Simulation summary

AlBO3 [C2/c] was studied in r2SCAN, where its shear modulus equals 191 GPa and its Young's modulus equals 461 GPa.